tetragonal Cu2ScSi2 in #139 | r²SCAN (remark: not checked against measurements) | product ρλ of resistivity and mean free path (constant mean free path, along a) 18.4 ×10⁻¹⁶ Ω m² | product ρλ of resistivity and mean free path (constant mean free path, along c) 18.5 ×10⁻¹⁶ Ω m² | product ρλ of resistivity and mean free path (constant mean free path, averaged over directions) 18.4 ×10⁻¹⁶ Ω m²